Computed values

1. V_O–F complex near the a-La2O3/a-HfO2 interface, d_int = 0.5 Å (in a-HfO2, from interface #1): DFT-r2SCAN (remark: one site in one model; not checked against measurements) binding energy versus interstitial F 5.8 Å into amorphous HfO2, positive if bound, n-type limit with E_F at the a-La2O3 CBM 0.15 eV